Simulation summary

crystal & space group & functional & result \\
\hline
cubic V$_{6}$RhSn & No. 200 & r²SCAN & interband ε2 (0.5 eV) 118; interband ε2 (0.75 eV) 57; interband ε2 (1 eV) 57; interband ε2 (1.25 eV) 56; interband ε2 (1.5 eV) 48; interband ε2 (2 eV) 33 \\
orthorhombic Ba$_{5}$Bi$_{3}$O$_{11}$ & No. 38 & r²SCAN & density 7.05 g/cm³ \\
LaYPd4Ge2 & P-6m2 & r²SCAN & shear modulus 35.4 GPa; Young's modulus 95.3 GPa; Poisson ratio 0.35; density 8.48 g/cm³; hydrostatic bulk modulus 98.8 GPa; universal anisotropy index 0.32 \\
hexagonal MgPd$_{6}$Te$_{2}$ & No. 189 & r²SCAN & interband ε2 (3 eV) 13; interband ε2 (5 eV) 5.5 \\
rhombohedral NaGdSe$_{2}$ & No. 166 & r2SCAN+rVV10 shifted to the HSE06 gap & refractive index at 589 nm (across c) 2.64; refractive index at 589 nm (along c) 2.44 \\
tetragonal Mg$_{3}$Ag$_{12}$In & No. 123 & r²SCAN & mean Bader basin volume (Mg) 6.2 Å³; mean Bader basin volume (Ag) 20.5 Å³; mean Bader basin volume (In) 18.4 Å³ \\
C15H9BrN2O & P-1 & r2SCAN+rVV10 & energy of formation 0.0 eV per atom \\
hexagonal YRh$_{2}$Sn & No. 194 & r²SCAN & states at the Fermi level per eV per atom of its element (Y 4d) 0.64; states at the Fermi level per eV per atom of its element (Rh 4d) 0.48; states at the Fermi level per eV per atom of its element (Sn 5s) 0.031; states at the Fermi level per eV per atom of its element (Sn 5p) 0.51 \\
rhombohedral Ni$_{2}$InSbO$_{6}$ & No. 146 & HSE06 & theoretical band gap 3.0 eV \\
La2Pd4Sn3Ge & P-4m2 & r²SCAN & density 8.53 g/cm³ \\
trigonal ordered CaNi$_{2}$Sn$_{0.5}$Si$_{0.5}$ & No. 164 & r²SCAN & field gradient Vzz (Si) 5.19 ×10²¹ V/m²; field gradient's asymmetry (Si) 0.00 \\
rhombohedral Hf$_{3}$Co$_{8}$Ni & No. 160 & r²SCAN & theoretical band gap with spin-orbit coupling 0.00 eV \\